Calculated properties

ScSnP2 (R-3m, no. 166), (10-17)-oriented surface by r2SCAN => vacuum work function 4.61 eV
Mg4Hg2CdGa (I4/mcm, no. 140), (211)-oriented surface by r2SCAN => vacuum work function 3.91 eV
NiZnAl4 (P4/nbm, no. 125), (210)-oriented surface, spin-restricted by r2SCAN => vacuum work function 4.28 eV
PdGeTe (P2_13, no. 198), (210)-oriented surface by r2SCAN+rVV10 => vacuum work function 4.71 eV
Ti2WRe (Fm-3m, no. 225), (331)-oriented surface by PBEsol => vacuum work function 4.40 eV
Dy3PbB (Pm-3m), (310) surface by r2SCAN => vacuum work function 3.09 eV
Sc3Se4 (Cmmm, no. 65), (010)-oriented surface by r2SCAN => vacuum work function 4.19 eV
tetragonal tungsten disilicide (I4/mmm, no. 139), (110)-oriented surface by r2SCAN+rVV10 => vacuum work function 4.29 eV; vs lab value: WSi2 (I4/mmm): work function 4.62 eV